Relaxed structures from a DFT study of interstitial O near the interface of SiO2 on Si0.75Ge0.25(110) strained to Si

They can include metastable forms and reference structures, such as a clean host or a free molecule. Learned potentials proposed many of the starting structures, and made any amorphous part.

A periodic cell (Ge48H12O147Si256), relaxed in HSE06:
463
Lattice="10.8886 11.5491 0 -10.8886 11.5491 0 -0.1192 0.8476 31.2664" pbc="T T T"
Si 1.504 4.095 0.553
Si -2.921 6.085 0.639
Si -9.395 11.87 0.645
Si 1.499 11.872 0.642
Si 1.515 15.648 0.561
Si 2.858 6.039 0.683
Si 1.466 7.904 0.666
Si -8.161 9.884 0.73
Si 2.728 9.884 0.728
Si -2.958 13.721 0.673
Si 7.936 13.72 0.654
Si -2.929 17.638 0.659
Si 2.866 17.592 0.683
Si 1.467 19.453 0.672
Si -2.824 9.945 0.812
Si 8.062 9.941 0.81
Si -7.997 13.754 0.801
Si 2.903 13.754 0.791
Si -4.177 8.04 0.85
Si 6.699 8.042 0.856
Si -4.261 11.777 0.879
Si 6.63 11.776 0.867
Si -4.207 15.693 0.865
Si 6.686 15.692 0.85
Si -0.004 0.306 2.519
Si -1.393 2.209 2.471
Si 0.014 4.128 2.461
Si -1.396 6.03 2.472
Si 0.002 11.858 2.518
Si -1.389 13.759 2.477
Si 0.018 15.679 2.465
Si -1.396 17.579 2.481
Ge 0.013 7.957 2.58
Si -1.349 9.931 2.62
Ge 0.013 19.506 2.584
Si -1.354 21.477 2.62
Si 4.021 6.051 2.72
Si -6.901 9.908 2.713
Si 3.987 9.911 2.713
Si 4.029 17.6 2.717
Ge -5.494 7.999 2.803
Ge 5.387 7.999 2.81
Si -5.548 11.801 2.802
Si 5.346 11.801 2.795
Si -6.844 13.733 2.807
Si 4.051 13.733 2.8
Ge -5.492 15.679 2.833
Ge 5.405 15.678 2.824
Si 1.281 4.167 4.492
Si -2.687 6.05 4.498
Si -9.657 11.821 4.549
Si -2.73 13.749 4.473
Si 8.159 13.748 4.471
Si 1.284 15.717 4.493
Si -2.69 17.598 4.503
Si 2.663 6.052 4.608
Si 1.297 7.949 4.619
Ge -8.247 9.906 4.65
Ge -2.703 9.911 4.603
Ge 8.182 9.909 4.604
Si -4.104 11.844 4.625
Si 1.234 11.824 4.55
Si 6.785 11.844 4.623
Si 2.668 17.602 4.605
Si 1.298 19.496 4.62
Si 6.823 7.949 4.682
Si -4.062 7.95 4.678
Ge 2.641 9.908 4.651
Ge -8.285 13.753 4.656
Ge 2.609 13.754 4.651
Si -4.031 15.685 4.673
Si 6.86 15.685 4.669
Si -0.042 0.245 6.512
Ge -1.424 2.172 6.481
Ge -0.023 4.156 6.496
Si 4.079 6.048 6.504
Si -1.392 6.095 6.465
Si -0.04 11.797 6.514
Ge -1.424 13.722 6.482
Ge -0.022 15.705 6.495
Si -1.393 17.643 6.467
Si 4.082 17.597 6.501
Si -5.455 7.976 6.572
Si -0.029 7.985 6.553
Si 5.431 7.976 6.578
Si -6.804 9.903 6.568
Si -1.377 9.894 6.581
Si 4.084 9.904 6.571
Si -5.43 11.811 6.563
Si 5.459 11.812 6.563
Ge -6.814 13.76 6.594
Ge 4.077 13.762 6.593
Si -5.422 15.699 6.56
Si 5.47 15.7 6.558
Si -0.029 19.532 6.553
Si -1.378 21.44 6.581
Ge -2.766 6.069 8.421
Ge -2.77 17.617 8.419
Si 1.334 4.113 8.48
Ge 2.714 6.059 8.471
Si -4.14 8.014 8.522
Si 1.336 8.005 8.475
Si 6.745 8.013 8.531
Si -8.151 9.877 8.499
Si -2.743 9.903 8.494
Si 2.739 9.879 8.504
Si 8.143 9.902 8.493
Ge -9.544 11.819 8.47
Si -4.097 11.819 8.488
Ge 1.346 11.822 8.473
Si 6.793 11.82 8.488
Si -2.766 13.743 8.464
Si 8.125 13.744 8.466
Si -8.19 13.774 8.532
Si 2.701 13.776 8.531
Si -4.116 15.655 8.492
Si 1.334 15.662 8.477
Si 6.775 15.656 8.491
Ge 2.716 17.606 8.468
Si 1.337 19.552 8.473
Si -1.399 2.193 10.387
Si -0.01 4.09 10.407
Ge -1.34 6.07 10.393
Si 4.077 6.096 10.424
Si 0.021 8.03 10.429
Si -1.375 9.906 10.407
Ge -5.486 11.817 10.439
Si -0.034 11.824 10.438
Ge 5.407 11.819 10.44
Si -1.4 13.74 10.383
Si -0.015 15.638 10.401
Ge -1.347 17.618 10.39
Si 4.079 17.642 10.421
Si 0.016 19.576 10.424
Si -1.379 21.454 10.406
Si -0.039 23.372 10.432
Si -5.457 7.991 10.474
Si 5.429 7.994 10.487
Si -6.854 9.863 10.464
Si 4.035 9.868 10.471
Si -6.879 13.754 10.461
Si 4.013 13.754 10.46
Ge -5.48 15.681 10.45
Ge 5.416 15.678 10.454
Si 1.324 4.11 12.345
Ge 2.679 6.076 12.347
Si -9.543 11.807 12.345
Si 8.136 13.748 12.311
Si -2.768 13.752 12.297
Si 1.325 15.649 12.332
Ge 2.674 17.618 12.338
Ge -2.749 6.06 12.378
Si -4.142 7.998 12.428
Si 1.314 8.032 12.402
Si -8.182 9.903 12.407
Ge -2.723 9.904 12.38
Si 2.717 9.907 12.423
Ge 8.159 9.906 12.379
Si -4.113 11.839 12.393
Si 1.347 11.808 12.359
Si 6.777 11.844 12.397
Si -8.214 13.74 12.384
Si 2.681 13.737 12.385
Si 6.785 15.648 12.404
Si -4.113 15.652 12.398
Ge -2.76 17.612 12.372
Si 1.307 19.576 12.394
Si 6.735 8.003 12.451
Ge -1.351 2.227 14.232
Ge -1.378 13.781 14.217
Si 0.022 4.164 14.291
Si -1.346 6.074 14.296
Ge 4.104 6.073 14.326
Si -5.474 11.826 14.308
Ge -0.004 11.804 14.335
Si 5.421 11.836 14.318
Si -6.834 13.722 14.286
Si 4.056 13.727 14.292
Si -5.472 15.623 14.309
Si 5.426 15.626 14.316
Si 0.02 15.702 14.272
Si -1.339 17.607 14.274
Ge 4.099 17.618 14.314
Si -0.027 19.535 14.338
Ge 0.022 23.333 14.334
Si -5.467 8.036 14.379
Si -0.012 7.984 14.351
Si 5.43 8.041 14.428
Si -6.859 9.921 14.375
Si -1.396 9.864 14.368
Si 4.029 9.935 14.404
Si -1.401 21.42 14.361
Si 1.461 15.66 16.134
Si 1.469 4.11 16.152
Ge -2.8 6.068 16.182
Si -2.827 9.895 16.232
Si 8.088 9.915 16.248
Si -4.133 11.819 16.23
Si 6.776 11.845 16.234
Si -8.105 13.721 16.243
Ge -2.7 13.745 16.229
Si 2.778 13.735 16.248
Ge 8.223 13.754 16.248
Si -4.151 15.628 16.232
Si 6.76 15.65 16.235
Ge -2.778 17.573 16.157
Si 2.729 17.596 16.248
Si 2.75 6.041 16.271
Si 2.637 9.986 16.343
Si -9.527 11.856 16.319
Si 1.306 11.9 16.332
Ge 1.303 19.526 16.346
Si -4.212 8.013 16.376
Ge 1.313 7.978 16.372
Si 6.757 7.986 16.396
Si -8.178 9.927 16.36
Si -1.363 5.947 18.043
Si -1.36 17.482 18.029
Si 0.198 4.206 18.068
Si -1.508 9.965 18.141
Si -1.252 13.904 18.136
Si 0.197 15.745 18.052
Si -1.462 21.53 18.147
Si -1.21 2.336 18.165
Si 4.075 5.846 18.19
Si -0.233 7.986 18.243
Si -5.429 11.754 18.188
Si -0.127 11.846 18.239
Si 5.475 11.897 18.177
Si -6.769 13.662 18.188
Si 4.138 13.811 18.181
Si -5.421 15.549 18.208
Si 5.469 15.709 18.194
Si 4.036 17.552 18.184
Si -0.23 19.523 18.23
Si -0.022 23.371 18.245
Si 5.489 7.652 18.428
Si -5.61 7.948 18.363
Si -6.893 9.961 18.365
Si 3.824 10.296 18.355
O 4.518 8.899 18.785
O -2.271 5.505 19.349
O -2.291 17.041 19.317
H -7.684 13.68 19.366
H 3.233 13.787 19.365
O -2.245 14.306 19.383
O 8.633 14.305 19.367
O 1.035 4.357 19.495
O -2.374 10.093 19.541
O 8.543 10.121 19.53
O -4.457 11.714 19.516
O 6.408 11.682 19.515
O 1.049 15.872 19.472
O 3.118 17.495 19.544
O 3.16 5.898 19.551
O -10.027 11.593 19.613
O -4.491 15.615 19.573
O 6.4 15.676 19.56
O -7.762 10.284 19.741
O 2.968 10.774 19.66
O 0.565 11.669 19.721
O 6.298 7.432 19.845
O -4.803 7.679 19.793
Si -2.916 4.132 19.917
Si -2.917 15.678 19.924
Si 1.936 5.336 20.425
Si 7.412 10.822 20.436
Si 1.918 16.87 20.412
Si 0.349 7.97 20.505
Si -3.466 10.853 20.451
Si 0.286 19.467 20.507
Si -9.116 10.651 20.565
Si 1.637 10.815 20.576
O 1.198 9.296 20.887
O 1.092 6.598 20.968
O 1.028 18.094 20.972
O 1.082 20.8 20.967
H -0.931 8.032 21.234
O 6.679 9.627 21.239
H -1.026 19.494 21.177
Si 6.178 8.092 21.317
Si -4.778 8.189 21.322
O -4.238 9.712 21.296
O -2.622 4.123 21.478
O -2.809 11.889 21.5
O 8.044 11.862 21.497
O -2.602 15.716 21.481
O 2.485 4.515 21.69
O 2.496 16.055 21.667
O -8.937 11.452 21.945
O 4.688 8.139 21.971
O -6.254 8.217 22.001
O 1.793 11.536 21.993
O -3.896 7.217 22.29
O -3.861 18.724 22.358
O -7.82 13.645 22.572
O 3.076 13.653 22.607
O -5.946 15.499 22.568
O 4.946 15.512 22.565
Si -7.541 15.225 22.739
Si 3.351 15.238 22.739
Si -2.172 4.591 22.933
Si -2.166 16.158 22.949
O -1.708 6.15 23.002
Si -3.171 12.372 22.998
Si 7.684 12.361 22.99
O 6.602 13.549 23.005
O -4.244 13.569 23.01
Si -8.822 12.519 23.15
O -1.663 17.702 23.063
Si 2.053 12.557 23.206
O -0.939 3.7 23.444
Si -2.783 7.269 23.484
O -0.954 15.248 23.47
Si -2.747 18.815 23.535
O 0.69 1.672 23.632
Si -6.434 8.341 23.606
Si 4.479 8.306 23.57
Si -4.802 14.961 23.594
Si 6.078 14.952 23.592
O -2.464 8.86 23.656
O -2.444 20.412 23.682
O -3.531 4.37 23.805
O 7.004 11.141 23.765
O -3.866 11.158 23.77
O -1.827 12.784 23.765
O 9.023 12.801 23.751
O 0.727 13.29 23.756
O -3.537 15.948 23.805
O 3.253 9.282 23.912
O -7.666 9.294 23.976
Si -0.697 2.272 24.169
O 4.114 6.857 24.211
O -5.054 8.916 24.241
O 5.843 8.891 24.233
Si -0.701 13.837 24.218
O 4.113 18.425 24.219
O 2.94 4.033 24.273
O 2.945 15.624 24.267
Si -3.651 9.71 24.403
Si 7.235 9.699 24.407
O -8.213 11.778 24.458
O 2.698 11.757 24.458
H 0.43 9.146 24.767
O 0.829 10.014 24.789
H 0.395 20.74 24.841
O 0.802 21.605 24.838
Si 2.423 10.231 24.929
O -3.041 6.845 25.047
Si -8.491 10.267 24.971
O -5.539 14.808 25.036
O 5.34 14.815 25.035
O -3.033 18.404 25.091
Si -6.982 15.335 25.556
Si 3.902 15.357 25.554
Si 3.625 6.69 25.749
O -0.792 2.52 25.775
O -0.828 14.076 25.817
Si 3.622 18.253 25.756
O 2.025 6.959 25.873
O 2.021 18.507 25.881
O -3.287 9.933 25.959
O 7.593 9.932 25.963
O -0.581 7.139 26.132
O -0.578 18.703 26.157
O -1.816 4.877 26.335
O 4.016 5.222 26.301
Si -2.065 6.471 26.287
O 4.026 16.788 26.307
Si -2.058 18.033 26.327
O -1.816 16.439 26.38
O -8 10.024 26.5
O 2.902 9.976 26.46
H -4.208 12.267 26.469
H 6.663 12.262 26.479
O -7.611 14.226 26.528
O 3.258 14.25 26.52
O -6.499 7.849 26.583
O 4.408 7.819 26.584
Si 0.82 7.039 26.944
Si -1.421 3.436 26.952
Si -4.105 10.902 26.983
Si 6.775 10.897 26.989
Si -1.439 14.995 26.994
Si 0.825 18.587 26.96
O -5.562 10.28 27.189
O 5.324 10.265 27.2
Si -6.796 9.277 27.281
Si 4.097 9.25 27.271
O -2.739 7.034 27.639
O 8.143 14.356 27.649
O -2.767 14.364 27.675
O -2.73 18.601 27.676
O -9.492 12.857 27.819
O 1.397 12.861 27.815
O 0.895 5.776 27.918
O 1.005 8.318 27.897
O 0.891 17.316 27.923
O 1.024 19.86 27.918
Si -8.22 13.835 27.958
Si 2.665 13.843 27.952
O -0.387 3.592 28.189
O -0.4 15.139 28.227
O -3.385 10.901 28.428
O 7.504 10.897 28.43
O -1 12.041 28.572
O 9.888 12.037 28.575
O 2.191 3.638 28.712
O -1.196 9.446 28.738
O 2.186 15.186 28.723
O -1.188 20.992 28.732
Si 0.807 4.464 28.826
O -7.013 8.889 28.841
O 3.865 8.872 28.832
O 3.769 13.061 28.841
Si 0.804 16.012 28.842
O -3.491 4.963 28.944
O -7.126 13.054 28.859
Si -3.451 6.559 29.002
Si -10.329 12.128 28.987
Si 0.561 12.129 28.981
Si -3.434 14.926 29.038
Si 7.471 14.917 29.013
O -3.493 16.521 28.968
Si -3.451 18.117 29.028
O -4.957 7.15 29.091
Si 0.366 9.194 29.073
O 1.128 10.621 29.142
Si -1.946 10.832 29.102
Si 8.945 10.825 29.101
O -4.958 14.426 29.125
O 5.949 14.41 29.107
O -4.958 18.702 29.106
Si 0.37 20.742 29.082
O 1.129 22.17 29.154
Si -6.114 7.994 29.853
Si 4.765 7.992 29.857
Si -6.086 13.634 29.947
Si 4.812 13.633 29.932
O -2.568 6.993 30.303
O 8.321 14.48 30.333
O -2.569 18.549 30.328
O 0.561 4.846 30.378
O -10.21 12.88 30.416
O 0.682 12.878 30.412
O -2.58 14.48 30.351
O 0.564 16.405 30.391
O 0.492 8.526 30.535
O 0.486 20.076 30.546
O 3.777 6.989 30.661
O -2.052 10.928 30.704
O 8.839 10.913 30.704
O 3.784 18.545 30.658
O -5.369 12.478 30.813
O 5.519 12.474 30.803
O -5.37 9.002 30.869
O 5.502 9.002 30.877
H -7.33 10.753 30.862
H 3.56 10.754 30.861
O -6.905 14.608 30.941
O 3.994 14.608 30.928
H -5.302 16.579 31.016
H 5.589 16.579 31.004

A periodic cell (Ge48H12O147Si256, charge -1, net moment 1 μB), relaxed in HSE06:
463
Lattice="10.8886 11.5491 0 -10.8886 11.5491 0 -0.1192 0.8476 31.2664" pbc="T T T"
Si 1.508 4.105 0.561
Si -2.928 6.085 0.636
Si -9.389 11.876 0.65
Si 1.498 11.875 0.643
Si 1.511 15.649 0.559
Si 2.864 6.042 0.697
Si 1.469 7.905 0.656
Si -8.158 9.888 0.731
Si 2.728 9.886 0.727
Si -2.956 13.72 0.67
Si 7.933 13.72 0.657
Si -2.923 17.638 0.658
Si 2.859 17.596 0.685
Si 1.465 19.46 0.667
Si -4.185 8.04 0.845
Si -2.831 9.946 0.807
Si 8.068 9.945 0.818
Si -7.994 13.762 0.801
Si 2.903 13.757 0.791
Si 6.708 8.044 0.861
Si -4.268 11.779 0.867
Si 6.628 11.776 0.87
Si -4.202 15.694 0.862
Si 6.683 15.691 0.852
Si -0.001 0.308 2.519
Si -1.393 2.208 2.472
Si 0.013 4.128 2.462
Si -1.399 6.029 2.467
Si 0.001 11.855 2.518
Si -1.389 13.756 2.476
Si 0.019 15.675 2.464
Si -1.391 17.577 2.478
Ge 0.012 7.956 2.57
Si -1.354 9.93 2.615
Ge 0.014 19.507 2.581
Si -1.351 21.48 2.628
Si 4.027 6.053 2.727
Si -6.898 9.908 2.712
Si 3.986 9.91 2.713
Si 4.028 17.599 2.716
Ge -5.495 7.998 2.801
Ge 5.392 8.002 2.81
Si -5.546 11.801 2.796
Si 5.347 11.799 2.798
Si -6.84 13.736 2.804
Si 4.051 13.732 2.801
Ge -5.485 15.68 2.831
Ge 5.404 15.677 2.825
Si 1.281 4.165 4.491
Si -2.686 6.047 4.496
Si -9.653 11.821 4.548
Si -2.727 13.746 4.474
Si 8.16 13.745 4.473
Si 1.287 15.712 4.492
Si -2.684 17.597 4.501
Si 2.664 6.051 4.61
Si 1.296 7.946 4.613
Ge -8.244 9.905 4.649
Ge -2.702 9.908 4.601
Ge 8.187 9.908 4.61
Si -4.102 11.842 4.62
Si 1.234 11.82 4.551
Si 6.786 11.841 4.627
Si 2.67 17.598 4.605
Si 1.302 19.494 4.616
Si -4.061 7.947 4.675
Si 6.828 7.948 4.679
Ge 2.642 9.905 4.652
Ge 2.611 13.749 4.653
Ge -8.281 13.753 4.653
Si -4.026 15.684 4.672
Si 6.861 15.682 4.669
Si -0.035 0.242 6.511
Ge -1.422 2.166 6.484
Ge -0.022 4.151 6.496
Si 4.081 6.045 6.504
Si -1.391 6.09 6.463
Si -0.028 7.981 6.549
Si -0.038 11.791 6.516
Ge -1.421 13.717 6.482
Ge -0.017 15.699 6.496
Si -1.387 17.639 6.464
Si 4.085 17.591 6.501
Si -5.453 7.971 6.57
Si 5.434 7.972 6.57
Si -6.799 9.9 6.566
Si -1.376 9.889 6.579
Si 4.085 9.899 6.573
Si -5.427 11.809 6.56
Si 5.462 11.804 6.568
Ge -6.809 13.759 6.592
Ge 4.08 13.754 6.595
Si -5.417 15.697 6.559
Si 5.472 15.693 6.559
Si -0.022 19.528 6.551
Si -1.371 21.437 6.583
Ge -2.765 6.06 8.419
Ge -2.761 17.613 8.416
Si 1.335 4.107 8.479
Ge 2.716 6.053 8.47
Si -4.138 8.006 8.52
Si 1.337 8 8.472
Si 6.75 8.008 8.515
Si -8.144 9.873 8.497
Si -2.744 9.898 8.491
Si 2.742 9.872 8.509
Si 8.152 9.895 8.495
Ge -9.537 11.816 8.467
Si -4.094 11.816 8.485
Ge 1.347 11.813 8.476
Si 6.796 11.808 8.494
Si -2.762 13.739 8.465
Si 8.127 13.732 8.47
Si -8.184 13.772 8.529
Si 2.707 13.764 8.535
Si 6.778 15.645 8.491
Si -4.111 15.653 8.49
Si 1.342 15.651 8.478
Ge 2.723 17.597 8.469
Si 1.345 19.545 8.47
Si -1.399 2.18 10.393
Si -0.013 4.078 10.404
Ge -1.342 6.059 10.392
Si 4.077 6.092 10.423
Si 0.017 8.021 10.424
Si -1.378 9.899 10.405
Ge -5.483 11.815 10.436
Si -0.034 11.815 10.441
Si -1.396 13.734 10.385
Si -0.003 15.627 10.402
Ge -1.332 17.609 10.383
Si 4.089 17.625 10.421
Si 0.029 19.569 10.422
Si -1.368 21.447 10.408
Si -0.029 23.366 10.429
Si -5.455 7.981 10.47
Si 5.436 7.987 10.465
Si -6.846 9.858 10.46
Si 4.036 9.858 10.48
Ge 5.42 11.803 10.454
Si 4.02 13.733 10.464
Si -6.872 13.756 10.456
Ge -5.471 15.681 10.45
Ge 5.421 15.659 10.454
Si 1.317 4.097 12.342
Ge 2.667 6.064 12.339
Si -9.527 11.805 12.338
Si -2.762 13.749 12.301
Si 8.145 13.732 12.327
Si 1.342 15.627 12.332
Ge 2.691 17.598 12.341
Ge -2.76 6.039 12.372
Si -4.143 7.984 12.425
Si 1.303 8.022 12.397
Si 6.758 7.998 12.408
Si -8.171 9.896 12.402
Ge -2.733 9.898 12.374
Si 2.713 9.894 12.435
Ge 8.188 9.898 12.39
Si -4.112 11.839 12.39
Si 1.343 11.795 12.365
Si 6.787 11.825 12.419
Si -8.204 13.739 12.379
Si 2.692 13.714 12.391
Si 6.783 15.624 12.407
Si -4.101 15.654 12.398
Ge -2.736 17.605 12.367
Si 1.333 19.558 12.386
Ge -1.377 13.777 14.227
Ge -1.35 2.208 14.261
Si 0.024 4.157 14.298
Si -1.369 6.048 14.293
Ge 4.098 6.079 14.306
Si -0.055 7.969 14.327
Si -5.473 11.827 14.306
Ge -0.007 11.791 14.346
Si 5.434 11.816 14.346
Si -6.82 13.732 14.278
Si 4.051 13.694 14.309
Si -5.464 15.636 14.307
Si 5.425 15.591 14.321
Si 0.052 15.677 14.279
Si -1.295 17.589 14.257
Ge 4.109 17.593 14.324
Si 0.011 19.519 14.328
Ge 0.046 23.328 14.326
Si -5.464 8.02 14.378
Si 5.445 8.024 14.357
Si -6.847 9.913 14.37
Si -1.414 9.863 14.362
Si 4.04 9.914 14.41
Si -1.357 21.401 14.37
Si 1.5 4.144 16.144
Si 1.494 15.615 16.149
Ge -2.751 17.558 16.116
Ge -2.83 6.028 16.178
Si -2.839 9.894 16.233
Si 8.104 9.86 16.226
Si -4.143 11.822 16.236
Ge -2.715 13.747 16.236
Si -8.083 13.751 16.237
Si -4.148 15.649 16.237
Si 2.771 6.094 16.273
Si 6.754 7.931 16.297
Ge 1.274 7.972 16.326
Si 2.626 9.947 16.35
Si 6.771 11.772 16.274
Si -9.486 11.869 16.299
Si 1.318 11.886 16.338
Si 2.827 13.688 16.302
Ge 8.204 13.71 16.277
Si 6.734 15.598 16.256
Si 2.746 17.564 16.267
Ge 1.33 19.512 16.35
Si -4.209 7.996 16.375
Si -8.161 9.924 16.356
Si 0.218 4.228 18.05
Si -1.381 5.935 18.028
Si 0.196 15.75 18.045
Si -1.349 17.502 18.006
Si -1.51 9.979 18.136
Si -1.259 13.914 18.138
Si -1.454 21.552 18.146
Si -1.173 2.333 18.159
Si 4.11 6.173 18.21
Si -0.252 7.986 18.216
Si -5.443 11.821 18.198
Si -0.113 11.854 18.249
Si 4.226 13.48 18.207
Si -6.745 13.795 18.183
Si 5.434 15.514 18.221
Si -5.435 15.759 18.212
Si 4.07 17.451 18.197
Si -0.22 19.54 18.223
Si 0.014 23.369 18.204
Si 5.66 11.287 18.322
Si -5.612 7.907 18.355
Si 5.537 8.248 18.404
O 6.387 9.698 18.402
Si -6.875 9.97 18.363
Si 3.703 9.95 18.458
O -2.289 5.479 19.329
H 3.238 13.601 19.333
H -7.681 13.775 19.345
O -2.278 17.084 19.309
O -2.277 14.341 19.362
O 8.712 14.292 19.4
O 1.084 4.434 19.454
O 3.146 6.084 19.54
O -2.387 10.107 19.533
O -4.465 11.745 19.523
O 1.028 15.88 19.477
O 8.738 10.283 19.616
O -9.991 11.592 19.576
O 6.415 15.582 19.555
O -4.499 15.71 19.575
O 3.135 17.463 19.551
O -7.741 10.271 19.746
O 0.62 11.681 19.719
O 6.47 11.812 19.672
O -4.798 7.673 19.79
O 2.756 10.215 19.768
Si -2.905 4.096 19.912
O 6.051 7.58 19.857
Si -2.921 15.726 19.906
Si 1.952 5.429 20.397
Si -3.477 10.865 20.442
Si 1.917 16.865 20.41
Si 0.166 7.915 20.509
Si -9.105 10.654 20.549
Si 7.517 10.874 20.49
Si 0.3 19.472 20.496
Si 1.482 10.681 20.65
O 1.055 6.638 20.989
O 1.051 18.106 20.972
O 1.09 20.808 20.965
H -1.186 7.754 21.073
O 0.716 9.33 21.104
H -1.013 19.49 21.169
Si -4.779 8.194 21.312
Si 6.159 8.181 21.344
O -4.249 9.721 21.285
O 6.811 9.654 21.296
O -2.627 4.135 21.478
O -2.809 11.888 21.502
O -2.601 15.734 21.465
O 2.528 4.59 21.642
O 8.148 11.877 21.6
O 2.476 16.042 21.672
O -8.937 11.47 21.927
O -6.254 8.222 21.994
O 4.686 8.306 22.03
O 1.789 11.451 22.026
O -3.899 7.227 22.289
O -3.904 18.747 22.356
O -7.863 13.691 22.535
O -5.948 15.512 22.547
O 3.043 13.626 22.576
O 4.928 15.482 22.563
Si 3.333 15.21 22.725
Si -7.549 15.266 22.702
Si -2.186 4.594 22.936
Si -2.177 16.17 22.936
O -1.716 6.15 23.022
Si -3.195 12.377 22.992
O 6.612 13.549 23.036
O -4.276 13.564 22.992
Si 7.704 12.368 23.06
Si -8.833 12.543 23.126
O -1.694 17.718 23.054
Si 2.029 12.538 23.193
O -0.961 3.697 23.455
Si -2.791 7.273 23.486
O -0.962 15.264 23.461
Si -2.783 18.825 23.53
O 0.674 1.673 23.629
Si -6.439 8.349 23.595
Si 4.486 8.374 23.629
Si -4.817 14.963 23.576
Si 6.069 14.951 23.595
O -2.466 8.868 23.652
O 0.683 13.266 23.705
O -2.45 20.412 23.71
O -3.553 4.389 23.799
O -3.881 11.159 23.767
O 6.995 11.151 23.82
O -1.865 12.807 23.776
O -3.544 15.937 23.793
O 9 12.815 23.891
O -7.663 9.312 23.964
O 3.265 9.344 23.992
Si -0.693 2.287 24.205
O 2.933 4.071 24.239
O 4.107 6.903 24.211
O -5.06 8.915 24.242
H 0.429 9.618 24.171
Si -0.72 13.85 24.201
O 4.094 18.434 24.207
O 5.855 8.904 24.321
O 2.927 15.584 24.258
Si -3.658 9.711 24.399
O -8.2 11.808 24.431
Si 7.251 9.712 24.454
O 2.65 11.789 24.487
H 0.413 20.769 24.755
O 0.811 21.635 24.829
O -3.07 6.86 25.048
O 0.846 9.878 24.992
Si -8.481 10.297 24.951
Si 2.415 10.27 25.006
O -5.559 14.815 25.017
O 5.333 14.825 25.042
O -3.062 18.394 25.087
Si -6.999 15.359 25.529
Si 3.888 15.354 25.548
Si 3.596 6.707 25.737
Si 3.598 18.26 25.74
O -0.729 2.571 25.808
O 1.996 6.942 25.844
O -0.818 14.088 25.805
O 1.997 18.515 25.862
O -3.289 9.938 25.953
O 7.631 9.951 26.006
O -0.617 7.137 26.141
O -0.598 18.703 26.152
O -1.86 4.882 26.339
O 4.014 5.242 26.277
Si -2.095 6.48 26.288
O 3.993 16.792 26.289
Si -2.078 18.034 26.318
O -1.83 16.441 26.373
O -7.992 10.052 26.483
O 2.91 10.07 26.536
H -4.216 12.267 26.476
H 6.633 12.259 26.507
O -7.64 14.257 26.503
O 3.257 14.25 26.526
O 4.342 7.842 26.599
O -6.526 7.852 26.576
Si 0.798 7.069 26.915
Si 0.808 18.599 26.948
Si -1.418 3.462 26.967
Si -4.106 10.9 26.983
Si 6.783 10.899 27.023
Si -1.437 15.001 26.984
O 5.352 10.228 27.244
O -5.558 10.271 27.192
Si -6.806 9.284 27.272
Si 4.083 9.269 27.309
O -2.777 7.042 27.638
O -2.76 14.363 27.672
O 8.152 14.353 27.654
O -2.742 18.606 27.67
O -9.497 12.885 27.819
O 1.389 12.872 27.821
O 0.888 5.82 27.919
O 1.012 8.345 27.869
Si -8.23 13.87 27.942
O 0.889 17.336 27.923
O 1.013 19.879 27.897
Si 2.661 13.85 27.957
O -0.404 3.642 28.216
O -0.398 15.153 28.216
O -3.384 10.898 28.426
O 7.506 10.929 28.466
O -1.003 12.043 28.574
O 9.893 12.056 28.587
O 2.185 3.673 28.697
O -1.192 9.445 28.739
O 2.185 15.199 28.72
O -1.188 21.01 28.736
Si 0.807 4.51 28.825
O -7.025 8.895 28.833
O -7.127 13.089 28.835
O 3.76 13.065 28.849
Si 0.803 16.027 28.836
O -3.503 4.959 28.946
O 3.853 8.876 28.867
Si -3.471 6.556 29.002
Si -10.322 12.144 28.986
Si 0.556 12.136 28.986
Si -3.426 14.928 29.035
Si 7.471 14.913 29.013
O -3.481 16.524 28.967
Si -3.454 18.12 29.026
O -4.98 7.141 29.093
Si 0.375 9.199 29.06
O 1.127 10.63 29.149
Si -1.945 10.83 29.101
Si 8.953 10.845 29.119
O -4.951 14.436 29.122
O 5.95 14.4 29.104
O -4.964 18.698 29.106
Si 0.374 20.758 29.071
O 1.136 22.185 29.14
Si -6.13 7.998 29.848
Si 4.767 7.989 29.87
Si 4.81 13.633 29.934
Si -6.09 13.65 29.935
O -2.584 6.993 30.299
O -2.573 14.48 30.348
O 8.319 14.479 30.336
O -2.571 18.557 30.323
O 0.574 4.879 30.382
O -10.197 12.889 30.418
O 0.676 12.885 30.417
O 0.561 16.412 30.387
O 0.511 8.519 30.517
O 0.499 20.086 30.531
O 3.791 6.981 30.68
O -2.054 10.926 30.703
O 8.862 10.923 30.723
O 3.767 18.551 30.653
O -5.38 12.488 30.801
O 5.514 12.473 30.808
O -5.379 9.001 30.863
O 5.515 9.001 30.88
H -7.33 10.758 30.86
H 3.562 10.758 30.862
O -6.91 14.62 30.932
O 3.996 14.613 30.928
H -5.295 16.579 31.012
H 5.586 16.578 31.005
